Calculated properties

PBEsol+DMFT run on NbMn2NiO6 (P1, no. 1) finished: highest long-lived on-site d-electron moment in the paramagnetic (PM) phase = 4.810 Bohr magnetons, instantaneous d-shell moment (maximum over sites) = 4.829 Bohr magnetons
PBEsol+DMFT run on Ti6P2O (C2/m, no. 12) finished: highest long-lived on-site d-electron moment in the paramagnetic (PM) phase = 0.166 Bohr magnetons, instantaneous d-shell moment (maximum over sites) = 1.656 Bohr magnetons, quasiparticle mass enhancement = 1.232
PBEsol+DMFT run on NiCoFeV (Pmmm, no. 47), at the lattice parameters of VRuCoNi finished: highest long-lived on-site d-electron moment in the paramagnetic (PM) phase = 0.969 Bohr magnetons, instantaneous d-shell moment (maximum over sites) = 2.011 Bohr magnetons, quasiparticle mass enhancement = 1.990
PBEsol+DMFT run on Hf3TiBi2As2 (P-3m1), P-3m1 order with 50% unlike pairs finished: highest long-lived on-site d-electron moment in the paramagnetic (PM) phase = 0.123 Bohr magnetons, instantaneous d-shell moment (maximum over sites) = 1.663 Bohr magnetons, quasiparticle mass enhancement = 1.080
PBEsol+DMFT run on Ni2FeTa (I4/mmm, no. 139) finished: highest long-lived on-site d-electron moment in the paramagnetic (PM) phase = 1.224 Bohr magnetons, instantaneous d-shell moment (maximum over sites) = 2.034 Bohr magnetons, quasiparticle mass enhancement = 2.366
PBEsol+DMFT run on AgMo4 (I4/m, no. 87) finished: highest long-lived on-site d-electron moment in the paramagnetic (PM) phase = 0.073 Bohr magnetons, instantaneous d-shell moment (maximum over sites) = 1.764 Bohr magnetons, quasiparticle mass enhancement = 1.114
PBEsol+DMFT run on T′-La2CuO4 (I4/mmm) finished: highest long-lived on-site d-electron moment in the paramagnetic (PM) phase = 0.153 Bohr magnetons, instantaneous d-shell moment (maximum over sites) = 0.729 Bohr magnetons, quasiparticle mass enhancement = 1.456
PBEsol+DMFT run on Co2Pd2Ni (I4mm) finished: highest long-lived on-site d-electron moment in the paramagnetic (PM) phase = 1.318 Bohr magnetons, instantaneous d-shell moment (maximum over sites) = 1.804 Bohr magnetons, quasiparticle mass enhancement = 3.092
PBEsol+DMFT run on Al6NiCo3 (Amm2, no. 38) finished: highest long-lived on-site d-electron moment in the paramagnetic (PM) phase = 0.326 Bohr magnetons, instantaneous d-shell moment (maximum over sites) = 1.336 Bohr magnetons, quasiparticle mass enhancement = 1.501
PBEsol+DMFT run on Bi2FeRhO8 (Cmmm, no. 65) finished: highest long-lived on-site d-electron moment in the paramagnetic (PM) phase = 4.613 Bohr magnetons, instantaneous d-shell moment (maximum over sites) = 4.657 Bohr magnetons
PBEsol+DMFT run on Pd3Ag (Cmmm) finished: highest long-lived on-site d-electron moment in the paramagnetic (PM) phase = 0.094 Bohr magnetons, instantaneous d-shell moment (maximum over sites) = 0.687 Bohr magnetons, quasiparticle mass enhancement = 1.185
PBEsol+DMFT run on TlCuNa2F6 (Fm-3m, no. 225) finished: highest long-lived on-site d-electron moment in the paramagnetic (PM) phase = 0.789 Bohr magnetons, instantaneous d-shell moment (maximum over sites) = 0.989 Bohr magnetons
PBEsol+DMFT run on CoFe3AlZr (R3m, no. 160) (remark: not the ground state) finished: highest long-lived on-site d-electron moment in the paramagnetic (PM) phase = 0.951 Bohr magnetons, instantaneous d-shell moment (maximum over sites) = 1.981 Bohr magnetons, quasiparticle mass enhancement = 2.175
PBEsol+DMFT run on PtNi6Au (P4/mmm), -0.75% biaxial strain in the (001) plane finished: highest long-lived on-site d-electron moment in the paramagnetic (PM) phase = 0.373 Bohr magnetons, instantaneous d-shell moment (maximum over sites) = 1.047 Bohr magnetons, quasiparticle mass enhancement = 2.212
PBEsol+DMFT run on RhLaCd2 (Cmcm, no. 63), +2% [010] uniaxial strain finished: highest long-lived on-site d-electron moment in the paramagnetic (PM) phase = 0.039 Bohr magnetons, instantaneous d-shell moment (maximum over sites) = 1.089 Bohr magnetons, quasiparticle mass enhancement = 1.036
PBEsol+DMFT run on Co6NiGe2Si2 (P3m1) finished: highest long-lived on-site d-electron moment in the paramagnetic (PM) phase = 0.817 Bohr magnetons, instantaneous d-shell moment (maximum over sites) = 1.587 Bohr magnetons, quasiparticle mass enhancement = 1.756
PBEsol+DMFT run on Co6SiSb (P4/mmm, no. 123), -2.25% [001] uniaxial strain finished: highest long-lived on-site d-electron moment in the paramagnetic (PM) phase = 0.626 Bohr magnetons, instantaneous d-shell moment (maximum over sites) = 1.526 Bohr magnetons, quasiparticle mass enhancement = 1.741
PBEsol+DMFT run on CrW3B4 (Imm2, no. 44), -0.75% [100] uniaxial strain finished: highest long-lived on-site d-electron moment in the paramagnetic (PM) phase = 0.504 Bohr magnetons, instantaneous d-shell moment (maximum over sites) = 1.961 Bohr magnetons, quasiparticle mass enhancement = 1.222
PBEsol+DMFT run on CoTa (Pm-3m, no. 221), -2% (001) biaxial strain (remark: not the ground state) finished: highest long-lived on-site d-electron moment in the paramagnetic (PM) phase = 0.648 Bohr magnetons, instantaneous d-shell moment (maximum over sites) = 1.538 Bohr magnetons, quasiparticle mass enhancement = 1.813
PBEsol+DMFT run on Fe4Co4Mn (I4/mmm, no. 139) finished: highest long-lived on-site d-electron moment in the paramagnetic (PM) phase = 0.768 Bohr magnetons, instantaneous d-shell moment (maximum over sites) = 2.195 Bohr magnetons, quasiparticle mass enhancement = 1.906
PBEsol+DMFT run on CoSnO3 (cobalt metastannate) (R-3, no. 148), -2% [0001] uniaxial strain finished: highest long-lived on-site d-electron moment in the paramagnetic (PM) phase = 2.885 Bohr magnetons, instantaneous d-shell moment (maximum over sites) = 2.907 Bohr magnetons
PBEsol+DMFT run on CuSiF6 (P-1), on the lattice of CuGeF6 finished: highest long-lived on-site d-electron moment in the paramagnetic (PM) phase = 0.972 Bohr magnetons, instantaneous d-shell moment (maximum over sites) = 0.986 Bohr magnetons
PBEsol+DMFT run on Pt6Co5Mo (Immm, no. 71) finished: highest long-lived on-site d-electron moment in the paramagnetic (PM) phase = 1.507 Bohr magnetons, instantaneous d-shell moment (maximum over sites) = 1.851 Bohr magnetons, quasiparticle mass enhancement = 2.788
PBEsol+DMFT run on TiMoTaO6 (P-31c), +3% uniaxial strain along [11-20], other dimensions held finished: highest long-lived on-site d-electron moment in the paramagnetic (PM) phase = 2.787 Bohr magnetons, instantaneous d-shell moment (maximum over sites) = 2.957 Bohr magnetons
PBEsol+DMFT run on Ru3Ni2 (R-3m), on the lattice of Co3Ni2 finished: highest long-lived on-site d-electron moment in the paramagnetic (PM) phase = 0.158 Bohr magnetons, instantaneous d-shell moment (maximum over sites) = 1.536 Bohr magnetons, quasiparticle mass enhancement = 1.412
PBEsol+DMFT run on WCrN2 (Cm, no. 8), -2.25% (001) biaxial strain finished: highest long-lived on-site d-electron moment in the paramagnetic (PM) phase = 1.887 Bohr magnetons, instantaneous d-shell moment (maximum over sites) = 2.511 Bohr magnetons
PBEsol+DMFT run on Co2FeGe (P4/mmm, no. 123), -0.8% (001) biaxial strain finished: highest long-lived on-site d-electron moment in the paramagnetic (PM) phase = 2.439 Bohr magnetons, instantaneous d-shell moment (maximum over sites) = 2.666 Bohr magnetons
PBEsol+DMFT run on K2H4CoSe2O10 (P-1, no. 2), at the lattice parameters of K2H4CoS2O10 finished: highest long-lived on-site d-electron moment in the paramagnetic (PM) phase = 2.843 Bohr magnetons, instantaneous d-shell moment (maximum over sites) = 2.874 Bohr magnetons
PBEsol+DMFT run on AuRu4Tb (F-43m, no. 216) finished: highest long-lived on-site d-electron moment in the paramagnetic (PM) phase = 0.352 Bohr magnetons, instantaneous d-shell moment (maximum over sites) = 1.610 Bohr magnetons, quasiparticle mass enhancement = 1.378
PBEsol+DMFT run on Ni3Co (P4/nmm, no. 129) finished: highest long-lived on-site d-electron moment in the paramagnetic (PM) phase = 0.889 Bohr magnetons, instantaneous d-shell moment (maximum over sites) = 1.659 Bohr magnetons, quasiparticle mass enhancement = 2.229
PBEsol+DMFT run on LuNiSi2 (Cmcm) finished: highest long-lived on-site d-electron moment in the paramagnetic (PM) phase = 0.063 Bohr magnetons, instantaneous d-shell moment (maximum over sites) = 0.994 Bohr magnetons, quasiparticle mass enhancement = 1.083
PBEsol+DMFT run on Cu5Co2 (R-3m, no. 166) finished: highest long-lived on-site d-electron moment in the paramagnetic (PM) phase = 0.792 Bohr magnetons, instantaneous d-shell moment (maximum over sites) = 1.604 Bohr magnetons, quasiparticle mass enhancement = 1.992